DFT results

We ran PET-OMAD-S (machine-learned potential) on a neutral Ti vacancy defect (Vac_{Ti}) (site 3 of 4) in Ti₅Nb₃C₄ (space group Cm) (relative to the pure elements, supercell of 24 atoms) and found that its defect formation enthalpy ΔH_f is 4.64 eV.
We ran PBEsol+D3(BJ) on the (010) surface of SrTeO4 (space group P2/c) (12.1 Å film) and found that its E_vac − E_CBM is 3.45 eV.